Simulation summary

[SCAN+rVV10] ZrNbC in P-3m1, (2,2) superlattice: volume = 15.4 Å³/atom
[SevenNet-l3i5+D3(BJ) (machine-learned potential)] Ca6SnGeO2 in P4/mmm, (1,1) superlattice: volume = 21.3 Å³/atom
[optPBE-vdW] HgGeSe in Pmmn (remark: doubtful: it relaxed to a cell whose proportions differ from the given one's by over 8%): volume = 29.4 Å³/atom
[HSE06] SrPtSnSiGe in P4mm, 1 + 1 superlattice: volume = 21.5 Å³/atom
[PBEsol] La4MgAgPb2 in P4/nmm, (2,2) superlattice: volume = 29.4 Å³/atom
[PET-OMAD-S (machine-learned potential)] Hf2IrPdSi2 in P21/c, (2,2) superlattice: volume = 15.6 Å³/atom
[PBEsol] Hf2Al3 in Fdd2: volume = 17.7 Å³/atom
[PBEsol] BiSbTe2Se2 in C2/m, (2,2) superlattice: volume = 32.1 Å³/atom